Calculated properties

compound  symmetry  case  theory  remark  result
Mo3Al  Pm-3n  dissolved Na, rich limits set by the pure elements or spontaneous vacancies, ignoring other compounds  r2SCAN  this method missed its lab check; this route is in doubt  activation energy for Mo-vacancy-mediated diffusion at equilibrium under Mo-rich conditions, referenced to the most stable site 6.12 eV; activation energy for Mo-vacancy-mediated diffusion at equilibrium under Al-rich conditions, referenced to the most stable site 5.54 eV
molybdenum phosphide  P-6m2  dissolved Ti, Δμ_i ≤ 0 and vacancy E_f ≥ 0 as the only bounds on the rich limits, no limits from other compounds  RPBE on r²SCAN geometries  the same calculation in r2SCAN missed its lab check; this route is in doubt  activation energy for Mo-vacancy-mediated diffusion at equilibrium under Mo-rich conditions, referenced to the most stable site 5.90 eV; activation energy for Mo-vacancy-mediated diffusion at equilibrium under P-rich conditions, referenced to the most stable site 4.64 eV
dimolybdenum carbide  Pbcn  dissolved Ga, Δμ_i ≤ 0 and vacancy E_f ≥ 0 as the only bounds on the rich limits, no limits from other compounds  optB86b-vdW on r²SCAN geometries  the same calculation in r2SCAN missed its lab check  activation energy for Mo-vacancy-mediated diffusion at equilibrium under Mo-rich conditions, referenced to the most stable site 5.24 eV; activation energy for Mo-vacancy-mediated diffusion at equilibrium under C-rich conditions, referenced to the most stable site 4.96 eV
molybdenum disilicide  I4/mmm  dissolved Re, Δμ_i ≤ 0 and vacancy E_f ≥ 0 as the only bounds on the rich limits, no limits from other compounds  r2SCAN  this method missed its lab check; may not be converged with the cell's size; this route is in doubt  activation energy for Mo-vacancy-mediated diffusion at equilibrium under Mo-rich conditions, referenced to the most stable site 10.36 eV; activation energy for Mo-vacancy-mediated diffusion at equilibrium under Si-rich conditions, referenced to the most stable site 8.95 eV
molybdenum monocarbide  P-6m2  dissolved Zr, Δμ_i ≤ 0 and vacancy E_f ≥ 0 as the only bounds on the rich limits, no limits from other compounds  optB86b-vdW on r²SCAN geometries  the same calculation in r2SCAN missed its lab check  activation energy for Mo-vacancy-mediated diffusion at equilibrium under Mo-rich conditions, referenced to the most stable site 8.69 eV; activation energy for Mo-vacancy-mediated diffusion at equilibrium under C-rich conditions, referenced to the most stable site 8.24 eV
MoN  Pnma  dissolved Mg, rich limits set by the pure elements or spontaneous vacancies, ignoring other compounds  PBEsol on r²SCAN geometries  the same calculation in r2SCAN missed its lab check; the perfect host can distort, which makes this less sure; this route is in doubt  activation energy for Mo-vacancy-mediated diffusion at equilibrium under Mo-rich conditions, referenced to the most stable site 4.01 eV; activation energy for Mo-vacancy-mediated diffusion at equilibrium under N-rich conditions, referenced to the most stable site 2.94 eV